Simulation summary

[PBEsol] Cr2Pd2C, (10-11)-oriented slab, about 7 Å thick, orientation given in the ordered crystal's axes, with titanium in place of the outermost chromium: density of states within about 0.2 eV of the Fermi level = 0.831 states/eV per atom
[HSE06] In2SSe2, 2D slab: lattice constant a = 3.989 Å, lattice constant b = 6.871 Å, height between the outermost atoms = 7.778 Å
[mBEEF] Ag2In3 in #127: calculated band gap = 0.00 eV
[HSE06] RbTiSe2, (001)-oriented slab, ca. 8 Å thick, in the ordered crystal's own setting: net magnetic moment = 0.25 μB/atom
[rMS-RPBEl] Ni2CuAl4(11-20) slab in #166, slab thickness = 8.1 Å: work function = 4.50 eV
[r2SCAN+SOC] TaPdZn2(110) slab in #123, slab thickness = 8.1 Å: density of states within about 0.2 eV of the Fermi level = 0.584 states/eV per atom
[PET-OMat-S (machine-learned potential)] BaIrRhSi2 in I-4m2, neutral Rh vacancy, 25-atom cell, from the pure elements: formation energy = 2.39 eV
[r2SCAN] SnMoTe4 in #187, neutral Te_Sn center, 24-atom simulation cell: density of states within about 0.4 eV of the Fermi level = 0.349 states/eV per atom
[r2SCAN] MnPd2In in Fm-3m: density of states within about 0.4 eV of the Fermi level = 0.415 states/eV per atom, spin polarisation near the Fermi level = -16.95 %, largest spin moment on one atom = 4.304 μB; vs experiment: ordered moment 4.3 μB (cubic, for Mn, 4.2 K)
[r2SCAN] Ir16Al15Co in Fm-3m: density of states within about 0.4 eV of the Fermi level = 0.200 states/eV per atom, spin polarisation near the Fermi level = -0.71 %, largest spin moment on one atom = 2.126 μB
[PBEsol] Mg3Y2Si3N8 in #6, neutral V_N center (site 4 of 6), supercell size: 32 atoms, reference: pure elements: formation energy = 3.06 eV
[r2SCAN] HfTiMoNi in #99: formation energy = -0.24 eV/atom
[r2SCAN] BeZnTe2 in #122: lattice constant a = 5.902 Å, lattice constant c = 11.68 Å
[HSE03] SbAt3 in #148, 2D slab, 2L: mean electron effective mass = 0.23 m_e
[r2SCAN] Ni4Al(001) slab in #74, slab thickness = 5.9 Å: surface energy = 2.27 J/m2
[optB88-vdW] ordered BiSbS1.5Te1.5, neutral Bi_Te center (next to 2 Bi and 1 Sb) in a sheet, 20-atom simulation cell (remark: doubtful): work function = 5.16 eV